Within transition-state theory on ωB97M-V//r²SCAN+rVV10, the reaction C3H7O* → C3H6 + O* + H* at a full inhibitor layer of isopropanol (bound by iPrOH + OH* → C3H7O* + H2O; 5.0 per nm²) on a-HfO2 with an OH site density of 6.7 sites/nm² (slab cell with a surface area of 1.19 nm²) (remark: r2SCAN+rVV10 missed its lab check on layers' densities and losses; a lower path may exist; one patch of a glass that a learned potential made; with estimated vibrations) is found to have a log10 of the forward reaction rate constant in s⁻¹, T = 250 °C of -7.6.